Simulation summary

Task: estimate the r2SCAN+rVV10 result for Fe_Pt in 1T-PtS2 (P-3m1) (1 in every 9 substituted) (remark: doubtful: the moment doesn't fit the electron count, so bands are partly filled on this k-mesh).
Answer: total spin magnetic moment of the cell 1.482 Bohr magnetons and maximum local spin moment 1.398 Bohr magnetons

Task: estimate the HSEsol result for the (100) face of Cd4 Hg1 Se1 Te4 (Imm2) (film thickness 6.8 Å).
Answer: electron affinity 3.8 eV